First-principles data

We ran a collision-limit estimate on ωB97M-V//PBE0-D3(BJ) on the gas-phase reaction Sn(NH2)3(NMe2) → Sn(NH2)2(NMe2) + NH2 (remark: not checked against measurements) and found that its common logarithm of an upper bound on the high-pressure-limit rate constant in s⁻¹ at 200 °C is -14.6, its common logarithm of an upper bound on the high-pressure-limit rate constant in s⁻¹ at 300 °C is -8.8 and its common logarithm of an upper bound on the high-pressure-limit rate constant in s⁻¹ at 400 °C is -4.7. When interstitial Ag diffusion in B1 MgO (path: the lowest for long-range travel, charge +1) is calculated with DFT (r2SCAN) (remark: a rival form or path lies close; not checked against measurements), the migration volume ΔV_m = ∂E_m/∂P is 0.0 Å³, the biaxial strain sensitivity of the activation energy for migration, (001) plane, tension positive, signed minimum over orientations is -292 meV/%, the maximum ∂E_m/∂ε_biax over orientations, (001) plane, tensile strain positive is 146 meV/%, the smallest signed change in migration barrier per unit tensile strain over all orientations, uniaxial stress along [110] is -163 meV/% and the max. dE_m/dε over orientations (uniaxial stress ∥ [110], tensile ε > 0) is 69 meV/%. We ran r²SCAN+rVV10 on rescaled rev-vdW-DF2 geometries on inward migration of nitrogen at the Ni/Si-terminated (111) surface of NiSi (axes b < a < c, the most weakly bound atom of an adsorbed layer of 5.2 N atoms/nm² (4 per cell), with the others left on the surface, from its most stable site on the surface to that up to 2.15 Å deep) (remark: not checked against measurements; the layer reconstructs the surface, and other reconstructions may be lower) and found that its overall ΔE‡ (no ZPE correction) is 2.27 eV. When the H2PO4⁻-induced splitting of the Si–N bond of the water-solvated silicon nitride cluster SiF3-N(SiH3)2 (3 added explicit waters, c(etchant) = 1 mol/L, along the associative path) is calculated with r²SCAN-D4/SMD//B3LYP-D4 (remark: this method missed its lab check), the relative free energy ΔG of the adduct INT3 at 25 °C with the separated reactants as reference is -3.8 kJ mol⁻¹, the Gibbs free energy of the fourth transition state (H transfer) relative to the separated reactants at 25 °C is 0.0 kJ mol⁻¹, the relative Gibbs energy of intermediate 4 (adduct, 25 °C, separated reactants taken as zero) is -20.5 kJ mol⁻¹, the free energy of intermediate 5 (adduct) at 25 °C with respect to the separated reactants is -24.0 kJ mol⁻¹, the Gibbs free energy of TS6 (Si-N bond cleavage) relative to the separated reactants at 25 °C is -18.7 kJ mol⁻¹ and the product-complex free energy at 25 °C, referenced to the free reactants is -42.3 kJ mol⁻¹. We ran rev-vdW-DF2//r²SCAN+rVV10 on the etch step Cl2(g) → Cl (on the site's neighbour Si) + Cl (on the site's own Si), with the surface's Si-Si parted (the first reaction of Cl2 near the Si-O back bond of (*O)(*Si)(*SiCl)SiCl; O inserted in one of its back bonds) on Si(100)-(2×1), with one Cl on each dimer atom (1.18 nm² cell) (remark: not checked against measurements) and found that its energy of adsorption before reaction (negative = favourable) is -0.21 eV and its ΔE (separated reactants → product) is -2.20 eV. We ran harmonic transition-state theory on optB88-vdW//rev-vdW-DF2 on RuCl3(ads) → RuCl2(ads) + Cl(ads) on Al-terminated RuAl(100) (remark: the same calculation in rev-vdW-DF2 missed its lab check on barriers) and found that its lg(k_rev/s⁻¹) at 300 °C, site-normalised, unit coverages is 6.7. We ran ωB97M-V/SMD//B3LYP-D4 on the aqueous-phase reaction of Si(OH)3-OH with H3PO4 and H3O⁺ that breaks the Si–O bond (microsolvated by 3 additional H2O, c(preassociated etchant) = 1 mol/L, associative path) (remark: this method missed its lab check) and found that its electronic energy change on forming the reactant complex from the isolated reactants is -45.8 kJ mol⁻¹, its electronic energy of TS1 (Si–O bond formation) relative to the isolated reactants is 3.1 kJ mol⁻¹, its electronic energy of INT (adduct) relative to infinitely separated reactants is -23.8 kJ mol⁻¹, its electronic energy of the second transition state (Si–O bond breaking) with respect to the isolated reactants is -20.6 kJ mol⁻¹ and its relative electronic energy of the product complex (separated reactants set to zero) is -46.7 kJ mol⁻¹. When the Si-O bond-breaking step in wet etching of Al silicate by aqueous HF2⁻ (cluster model Si(OH)3-OAl(OH)2(H2O)) (3 added explicit waters, c(etchant) = 1 mol/L, along the associative path) is calculated with ωB97M-V/C-PCM//B3LYP-D4 (remark: this method missed its lab check; the change with temperature is unreliable; the metal has fewer neighbors than in many solids, so may react far more easily than its film; the metal may hold too few waters; forms with a further bridge, which can be much lower, were left out), the decadic logarithm of the Eyring–Polanyi rate per bond in s⁻¹ at 80 °C with etchant at 1 mol dm⁻³ is 5.4. We ran ωB97M-V//ωB97X-D3(BJ) on the gas-phase dissociative ionization e⁻ + RhCp(CO)(NMe3) → RhCp(NMe3) + CO⁺ + 2 e⁻ (remark: not checked against measurements) and found that its 0 K thermochemical threshold energy is 16.23 eV. When the gas-phase reaction CoCp(CO) + cyclo[NHSiH2NHSiH2] → CoH(cyclo[NSiH2NHSiH2])Cp(CO) (second reactant: a molecular model of a silazane ring of two Si; surface modeled: silicon nitride) is calculated with transition-state theory with Eckart tunneling on r²SCAN-D4//ωB97X-D3(BJ) (remark: not checked against measurements; a structure keeps a stray imaginary mode; needs a change of spin, so may be far slower), the singlet-channel log₁₀[k_∞(100 °C)/(cm³ molecule⁻¹ s⁻¹)] is -19.4, the singlet-channel log₁₀[k_∞(200 °C)/(cm³ molecule⁻¹ s⁻¹)] is -18.7, the singlet-channel log₁₀[k_∞(300 °C)/(cm³ molecule⁻¹ s⁻¹)] is -18.2 and the singlet-channel log₁₀[k_∞(400 °C)/(cm³ molecule⁻¹ s⁻¹)] is -17.8. We ran DFT (r2SCAN) on oxygen vacancy near the interface of (0001)-oriented Al0.25Ga0.75N with Al2O3 (2.7 Å into the amorphous Al2O3 from interface 1, the Ga face, (0001), of Al0.25Ga0.75N against Al2O3, total charge +1, reaction: H in the O vacancy → the vacancy + H on a nearby anion) (remark: one path at one site in one model; only H's modes are counted, with one too many at the saddle; not checked against measurements) and found that its ZPE correction to the forward barrier (H) is -0.039 eV, its ΔZPE of the forward barrier for D is -0.028 eV, its ZPE correction to the reverse activation energy (H) is -0.096 eV, its ZPVE correction to the reverse reaction barrier with D is -0.068 eV, its ZPE(final state) − ZPE(initial state), H isotope is 0.057 eV and its ZPE(final state) − ZPE(initial state), D isotope is 0.040 eV. We ran r²SCAN-D4//rev-vdW-DF2 on the sublimation 1/2 Ga2(NEt2)2(tBu)2Cl2(s) → GaC8ClH19N(g) (molecular crystal in the P-1 structure, primitive cell of 1 formula unit) (remark: the same calculation in rev-vdW-DF2 missed its lab check on differences between like compounds) and found that its static-lattice sublimation energy is 170.4 kJ mol⁻¹ and its enthalpy of sublimation at 298 K is 164.7 kJ mol⁻¹.